Simulation summary

Formula; System; Method; Remark; Result
perovskite SrTiO3 with 1 Mg for Ti and 2 Nb for Ti in 8 formula units; lowest arrangement found, stress-free, space group P1, pseudocubic axes a ≤ b ≤ c, single domain at 0 K and fixed strain; LDA; "the same calculation in r2SCAN+rVV10 missed its lab check; the cell is polar, so this may be a frozen ferroelectric's response; omits the quantum motion that keeps real SrTiO3 non-polar"; "relative permittivity εr in the a direction from the D–E chord between ±1 MV/cm 144; P(1 MV/cm) − P(0) along a in the stiffer sense 12.28 μC/cm2; energy-storage density W at E = 1 MV/cm (E ∥ a, stiffer sense) 4.76 J/cm³; electric-field-induced polarisation at 1 MV/cm along the softer of the ±a directions 13.05 μC/cm2; Wst (1 MV/cm, E ∥ a, softer sense) 4.91 J/cm³"
Zn-doped anatase TiO₂ with 2 Zn substituting for Ti and 2 oxygen vacancies per 8 formula units; lowest arrangement found, stress-free, space group P21, the ideal anatase cell's axes a ≤ b, single domain at 0 K and fixed strain; PBEsol; "the same calculation in r2SCAN+rVV10 missed its lab check; the anatase cell is probably only metastable; the anatase cell is partly reconstructed"; "dielectric constant along b between fields of ±1 MV/cm 25.5; field-induced polarization along b at 1 MV/cm 2.17 μC/cm2; stored energy density U under an electric field of 1 MV/cm along b 1.08 J/cm³"
rock-salt polymorph of MgO; (111) film clamped to the lattice of VN, space group R-3m, pseudocubic axes a ≤ b ≤ c, single domain at 0 K and fixed strain; PBEsol; "not checked against measurements; r2SCAN+rVV10 misses the rise in permittivity seen in real (Be,Mg)O films"; "effective out-of-plane k value over ±1 MV/cm 8.81; P_ind normal to the film (E = 1 MV/cm) 0.69 μC/cm2; volumetric energy storage density (ESD) at 1 MV/cm applied across the film thickness 0.35 J/cm³"
Nd-substituted SrTiO₃ perovskite (2 Nd replacing Sr, 1 Sr vacancy, 4-f.u. cell); lowest arrangement found, stress-free, space group Cm, pseudocubic axes a ≤ b ≤ c, single domain at 0 K and fixed strain; LDA; "the same calculation in r2SCAN+rVV10 missed its lab check; the cell is polar, so this may be a frozen ferroelectric's response; omits the quantum motion that keeps real SrTiO3 non-polar"; "relative permittivity εr in the a direction from the D–E chord between ±1 MV/cm 130; induced polarization along the a axis at E = 1 MV/cm 11.40 μC/cm2; stored energy density at 1 MV/cm along a 5.20 J/cm³"
perovskite-type SrTiO₃ in which zirconium replaces 1 of the titanium atoms in 4 formula units; (001) film at +3% biaxial strain, space group P1, pseudocubic axes a ≤ b, single domain at 0 K and fixed strain; r2SCAN+rVV10 with PBEsol's Born charges and ε∞; "this method missed its lab check; for one orientation of the dopants; the cell is polar, so this may be a frozen ferroelectric's response; its symmetry isn't settled; omits the quantum motion that keeps real SrTiO3 non-polar"; "effective out-of-plane k value over ±1 MV/cm 112; through-thickness polarization induced by a 1 MV/cm field (polarity with the weaker response) 8.54 μC/cm2; out-of-plane energy storage density at 1 MV/cm (stiffer polarity) 3.25 J/cm³"
periodic (111) heterostructure of alternating SrTiO₃ and CaTiO₃ perovskite layers; 3 and 1 cation planes in turn, stress-free, space group P1, pseudocubic axes a ≤ b ≤ c, single domain at 0 K and fixed strain; r2SCAN+rVV10 with PBEsol's Born charges and ε∞; "this method missed its lab check; functionals disagree on how polar it is; seems to include a switch that may be irreversible; the cell is polar, so this may be a frozen ferroelectric's response; omits the quantum motion that keeps real SrTiO3 non-polar"; "relative permittivity perpendicular to the layers, evaluated between ±1 MV/cm 359; polarization induced by 1 MV/cm (normal to the layers, in the stiffer sense) 8.06 μC/cm²; energy density stored at 1 MV/cm (normal to the layers, in the stiffer sense) 3.63 J/cm³; polarization induced by 1 MV/cm (normal to the layers, in the softer sense) 55.42 μC/cm²; energy density stored at 1 MV/cm (normal to the layers, in the softer sense) 3.71 J/cm³"
perovskite SrTiO3 with 4 Ca for Sr in 8 formula units; one quasi-random cell, (001) film at +1% biaxial strain, space group Pm, pseudocubic axes a ≤ b, single domain at 0 K and fixed strain; LDA; "the same calculation in r2SCAN+rVV10 missed its lab check; the perovskite cell's tilts and polarity may come from its cation order; for one orientation of the dopants; the cell is polar, so this may be a frozen ferroelectric's response; omits the quantum motion that keeps real SrTiO3 non-polar"; "effective out-of-plane k value over ±1 MV/cm 83.2; P_ind normal to the film (E = 1 MV/cm) 7.28 μC/cm2; volumetric energy storage density (ESD) at 1 MV/cm applied across the film thickness 3.63 J/cm³"
TiO₂ (rutile); (110) film strained 50% of the way to the lattice of SnO2, space group Ima2, the ideal rutile cell's axes a ≤ b, single domain at 0 K and fixed strain; LDA; "the same calculation in r2SCAN+rVV10 missed its lab check; the cell is polar, so this may be a frozen ferroelectric's response; its symmetry isn't settled; undoped rutile TiO2 comes out much too soft"; "effective out-of-plane k value over ±1 MV/cm 65.8; P_ind normal to the film (E = 1 MV/cm) 5.73 μC/cm2; volumetric energy storage density (ESD) at 1 MV/cm applied across the film thickness 2.88 J/cm³"
BaTiO₃ in its perovskite form; stress-free, space group R3m, pseudocubic axes a ≤ b ≤ c, single domain at 0 K and fixed strain; PBEsol; "the same calculation in r2SCAN+rVV10 missed its lab check; the cell is polar, so this may be a frozen ferroelectric's response"; "dielectric constant along b between fields of ±1 MV/cm 66.4; polarization change ΔP along b under a field of 1 MV/cm applied in the stiffer sense 4.20 μC/cm2; energy storage density at 1 MV/cm along b, in the stiffer direction 2.00 J/cm³; field-induced polarization at 1 MV/cm along b in the softer sense 7.39 μC/cm2; energy storage density at 1 MV/cm along b, in the softer direction 4.32 J/cm³"
a (100) superlattice of rutile TiO2 and SiO2; 3 and 1 cation planes in turn, stress-free, space group P2/m, the ideal rutile cell's axes, single domain at 0 K and fixed strain; LDA; "the same calculation in r2SCAN+rVV10 missed its lab check; undoped rutile TiO2 comes out much too soft"; "relative permittivity perpendicular to the layers, evaluated between ±1 MV/cm 42.5; out-of-plane ΔP at E = 1 MV/cm 3.67 μC/cm2; energy stored per unit volume at 1 MV/cm along the layer normal 1.83 J/cm³"
Lu/Ta co-substituted anatase TiO₂ with 1 Lu and 1 Ta on the Ti sublattice per 8 f.u.; lowest arrangement found, stress-free, space group P2, the ideal anatase cell's axes a ≤ b, single domain at 0 K and fixed strain; r2SCAN+rVV10 with PBEsol's Born charges and ε∞; "this method missed its lab check; functionals disagree on whether it's polar; seems to include a switch that may be irreversible; the cell is polar, so this may be a frozen ferroelectric's response; its symmetry isn't settled"; "dielectric constant along b between fields of ±1 MV/cm 102; polarization change ΔP along b under a field of 1 MV/cm applied in the stiffer sense 5.23 μC/cm2; energy storage density at 1 MV/cm along b, in the stiffer direction 2.54 J/cm³; field-induced polarization at 1 MV/cm along b in the softer sense 12.73 μC/cm2; energy storage density at 1 MV/cm along b, in the softer direction 2.93 J/cm³"
Pb-substituted Ruddlesden-Popper Sr₃Ti₂O₇ (2 Pb on Sr sites per 2 f.u.); lowest arrangement found, stress-free, space group P-1, the ideal Ruddlesden-Popper cell's axes a ≤ b, single domain at 0 K and fixed strain; r2SCAN+rVV10 with PBEsol's Born charges and ε∞; this method missed its lab check; "relative permittivity εr in the a direction from the D–E chord between ±1 MV/cm 120; induced polarization along the a axis at E = 1 MV/cm 10.58 μC/cm2; stored energy density at 1 MV/cm along a 4.84 J/cm³"
rutile cell of 8 TiO₂ formula units in which tin replaces 1 of the titanium atoms; (110) film at 0% biaxial strain, space group C2/m, the ideal rutile cell's axes a ≤ b, single domain at 0 K and fixed strain; PBEsol; "the same calculation in r2SCAN+rVV10 missed its lab check; undoped rutile TiO2 comes out much too soft"; "effective out-of-plane k value over ±1 MV/cm 178; P_ind normal to the film (E = 1 MV/cm) 15.64 μC/cm2; volumetric energy storage density (ESD) at 1 MV/cm applied across the film thickness 6.53 J/cm³"
a (111) superlattice of perovskite SrTiO3 and CaTiO3; 1 and 3 cation planes in turn, stress-free, space group P21, pseudocubic axes a ≤ b ≤ c, single domain at 0 K and fixed strain; LDA; "the same calculation in r2SCAN+rVV10 missed its lab check; functionals disagree on how polar it is; the cell is polar, so this may be a frozen ferroelectric's response; omits the quantum motion that keeps real SrTiO3 non-polar"; "relative permittivity perpendicular to the layers, evaluated between ±1 MV/cm 168; out-of-plane ΔP at E = 1 MV/cm 14.75 μC/cm2; energy stored per unit volume at 1 MV/cm along the layer normal 6.64 J/cm³"
rutile TiO2 with 2 La for Ti and 1 Mo for Ti in 8 formula units; lowest arrangement found, stress-free, space group P1, the ideal rutile cell's axes a ≤ b, single domain at 0 K and fixed strain; LDA; "the same calculation in r2SCAN+rVV10 missed its lab check; the rutile cell is partly reconstructed; the cell is polar, so this may be a frozen ferroelectric's response; undoped rutile TiO2 comes out much too soft"; "dielectric constant along b between fields of ±1 MV/cm 34.7; polarization change ΔP along b under a field of 1 MV/cm applied in the stiffer sense 2.96 μC/cm2; energy storage density at 1 MV/cm along b, in the stiffer direction 1.47 J/cm³; field-induced polarization at 1 MV/cm along b in the softer sense 3.01 μC/cm2; energy storage density at 1 MV/cm along b, in the softer direction 1.49 J/cm³"
Sn-substituted Ruddlesden-Popper Sr₂TiO₄ (1 Sn on Ti sites per 4 f.u.); stress-free, space group P4/m, the ideal Ruddlesden-Popper cell's axes a ≤ b, single domain at 0 K and fixed strain; LDA; the same calculation in r2SCAN+rVV10 missed its lab check; "dielectric constant along b between fields of ±1 MV/cm 63.0; field-induced polarization along b at 1 MV/cm 5.49 μC/cm2; stored energy density U under an electric field of 1 MV/cm along b 2.61 J/cm³"